{"compound": "monoclinic sodium zinc orthophosphate (NaZnPO₄)", "space_group": "P2₁/c", "system": "Zn_Na", "method": "hybrid DFT (HSE06)", "transition level above valence band (+1/0) [eV]": 4.92, "transition level below conduction band (+1/0) [eV]": 0.94, "transition level above valence band (0/-1) [eV]": 4.95, "transition level below conduction band (0/-1) [eV]": 0.92}
{"compound": "monoclinic O₄Y₂Zn", "space_group": "C2/m", "system": "Va_Zn", "method": "r2SCAN with HSE06 band edges", "transition level above valence band (+2/+1) [eV]": 0.85, "transition level below conduction band (+2/+1) [eV]": 3.78, "transition level above valence band (-1/-2) [eV]": 1.67, "transition level below conduction band (-1/-2) [eV]": 2.96}